First-principles data

When the (1 0 0) facet of Hf₅TiC₆ [C2/m] (t_film = 4.8 Å) is calculated with PET-MAD-S 1.6 (machine-learned potential), the surface energy γ is 3.9 J m⁻².
We ran r2SCAN+D4 on Rb2O6IBr [R3m] and found that its m_e* is 0.62 mₑ.
When B substituting for C in 2H-SiC [P63mc] (1 in 18) is calculated with PBE (remark: doubtful: it includes the strain energy of another functional's geometry), the substitution energy is 2.2 eV.
As measured, Nb2C (Fe2N type, P63/mmc) has a density of 7800 kg/m³. When alpha-Nb₂C [Pnma] is calculated with r²SCAN, the unit cell dimension a is 10.97 Å, the unit-cell parameter b is 3.091 Å, the unit cell dimension c is 4.975 Å, the calculated density is 7.787 g/cm³, the nearest-neighbor distance averaged over all atoms is 2.179 Å and the shortest interatomic distance d_min is 2.179 Å.
We ran LDA on the (0 0 1) facet of C54-TiSi₂ (t_film = 8.6 Å) and found that its D(E) averaged from about 0.2 eV below to about 0.2 eV above E_F is 0.773 states/eV per atom.
When Cd substituting for Mn (site 1 of 2) in Mn3O4 [I41/amd] (1 in 12) is calculated with PBE (remark: not the ground state), the total spin magnetic moment of the cell is 47 Bohr magnetons and the maximum atom-resolved spin moment is 3.770 Bohr magnetons.
When neutral Cd on the Na site (site 1 of 2) in Na₃Li₃CdBr₈ [C2/m] (30-atom cell, μ_i = μ_i(pure element)) is calculated with PBEsol, the formation energy E_f is 3.2 eV.
We ran PBE on the (010) surface of C54 TiGe2 [Fddd] (8.7 Å film) and found that its nearest-neighbor distance averaged over all atoms is 2.610 Å, its slab thickness d between the centres of the outermost atoms is 7.591 Å and its shortest interatomic distance d_min is 2.571 Å.